Q: What does r²SCAN+U give for Mg1 O4 V2 (I41/a)?
A: The number of electrons in occupied 3d states per V atom is 3.1, the centroid of the occupied V 3d PDOS (E_VBM = 0) is -2.37 eV, the number of electrons in occupied 2p states per O atom is 5.2 and the centroid of the occupied O 2p PDOS (E_VBM = 0) is -4.39 eV.

Q: What does r²SCAN+rVV10 give for Pu1 S2 Tl1 (P63/mmc)?
A: The number of electrons in occupied 6s states per Tl atom is 1.9, the centroid of the occupied Tl 6s PDOS (E_VBM = 0) is -5.22 eV, the number of electrons in occupied 6p states per Tl atom is 0.9, the number of electrons in occupied 6d states per Pu atom is 2.0, the number of electrons in occupied 5f states per Pu atom is 5.3 and the centroid of the occupied Pu 5f PDOS (E_VBM = 0) is -1.02 eV.

Task: estimate the r2SCAN result for ScMgGa3 (Cmcm).
Answer: number of electrons in occupied 3d states per Sc atom 2.0, centroid of the occupied Sc 3d PDOS (E_F = 0) -1.95 eV, number of electrons in occupied 4s states per Ga atom 1.1, centroid of the occupied Ga 4s PDOS (E_F = 0) -7.19 eV, number of electrons in occupied 4p states per Ga atom 2.5 and centroid of the occupied Ga 4p PDOS (E_F = 0) -3.56 eV

Q: What does r2SCAN give for Ca2Au5Zn12 (R-3m)?
A: The number of electrons in occupied 5d states per Au atom is 9.8, the centroid of the occupied Au 5d PDOS (E_F = 0) is -5.07 eV, the number of electrons in occupied 3d states per Zn atom is 10 and the centroid of the occupied Zn 3d PDOS (E_F = 0) is -7.65 eV.